amorphous Al2O3 with 7.2 F per nm², reaction Al(CH3)* + F* + Al(CH3)3(g) → Al(CH3)2* + AlF(CH3)2(g) at a top Al atom (originally bonded to 2 O and 2 F), 1.11 nm² cell by RPBE//r²SCAN+rVV10 (remark: not checked against measurements; a state may be metastable; one patch of a glass that a learned potential made; the surface is metastable, as it has a lower form) -> ΔE_uptake of the ligand 0.09 eV
bare monoclinic HfO2(-111), reaction Hf* + CF3COOH(g) → Hf(CF3COO)* + H* (on O) at a top Hf atom (originally bonded to 6 O), 1.31 nm² cell by ωB97M-V//r²SCAN+rVV10 (remark: not checked against measurements) -> ΔE_uptake of the ligand -3.15 eV
α-AlF3(01-12) plus one AlF3 unit, reaction Al(acac)2* + F* + Hacac(g) → Al(acac)3* + HF(g) at the added Al atom (originally bonded to 5 F), 1.92 nm² surface cell by HSE06-D3(BJ)//r²SCAN+rVV10 (remark: not checked against measurements; a state may be metastable; crowded by its periodic images) -> ΔE_uptake of the ligand -0.04 eV